At the r2SCAN+rVV10 level, a hole trapped by its own lattice distortion in BiMgBaF (P4/nmm) (remark: no self-trapped carrier was found) shows a self-trapping energy of 0.00 eV.